First-principles data

MACE-MPA-0 (machine-learned potential) predicts that KSrSb (P63/mmc, hexagonal) has a c44 of 19.39 GPa, a Poisson's ratio ν_H in the Hill approximation of 0.244, a longitudinal acoustic velocity (polycrystalline average) of 3.290 km s⁻¹, a polycrystalline transverse sound velocity of 1.914 km s⁻¹ and a Debye temperature from elastic constants of 193.1 K.
GGA-PBEsol predicts that Na2AgCl3 (C2/m, monoclinic) has a Hill shear modulus of 12.87 GPa, a VRH Young's modulus of 34.27 GPa, a Poisson's ratio ν_H in the Hill approximation of 0.331, a longitudinal acoustic velocity (polycrystalline average) of 3.877 km s⁻¹, a polycrystalline transverse sound velocity of 1.948 km s⁻¹ and a Debye temperature from elastic constants of 234.9 K.
r2SCAN+D3(BJ)-ATM gives a neutral vacancy on the S sublattice (V(S)) (site 3 of 4) in Cd6ZnS7 (I-4m2, tetragonal) (28-atom cell) a computed width of the largest electronic gap close to E_F of 1.479 eV and a computed gap between the highest occupied and lowest unoccupied levels of 1.479 eV.
r²SCAN predicts that a neutral vacancy on the Nb sublattice (V(Nb)) in Nb2CuC (P63/mmc, hexagonal) (32-atom cell) has a N(E) within ~0.4 eV of E_F of 0.610 states/eV per atom.
r²SCAN gives the (100) face of TiNb2Ge2 (P4/mbm, tetragonal) (13.5 Å film) an average nearest-neighbor distance ⟨d_NN⟩ of 2.605 angstrom, a film thickness (nucleus to nucleus) of 12.23 angstrom and a shortest nearest-neighbor distance of 2.563 angstrom.
DFT-LDA predicts that a Zn substitutional on Si (Zn(Si)) in Sc4SiAsS2 (P2/m, monoclinic) (1 in 4) has a N(E) within ~0.4 eV of E_F of 0.366 states/eV per atom.
r²SCAN predicts that a P substitutional on S (P(S)) (next to 2 Mo and 1 Zr) in Zr2WMoS8 (Pmm2, orthorhombic) (1 in 16) has a N(E) within ~0.4 eV of E_F of 0.434 states/eV per atom.
AM05 predicts that an Al substitutional on B (Al(B)) in Ni2B (I4/mcm, tetragonal) (25% Al) (remark: doubtful: the k-mesh, or the interpolation on it, may be too coarse) has a N(E) within ~0.4 eV of E_F of 0.669 states/eV per atom.